Calculated properties

[r2SCAN meta-GGA] BiMg8 in No. 139: formation energy from the elements = 0.0 eV per atom
[r2SCAN meta-GGA] Ti8C4O3 in No. 12: interband ε2 at 0.5 eV = 65, interband ε2 at 0.75 eV = 42, interband ε2 at 1 eV = 34, interband ε2 at 1.25 eV = 29, interband ε2 at 1.5 eV = 27, interband ε2 at 2 eV = 14
[r2SCAN meta-GGA] SrMg7Zn5 in Imm2: mean atoms-in-molecules (AIM) charge on Sr = 1.20 e, mean atoms-in-molecules (AIM) charge on Zn = -1.77 e
[r2SCAN meta-GGA] Co7Fe in No. 65: net magnetic moment μ = 2.0 Bohr magnetons per atom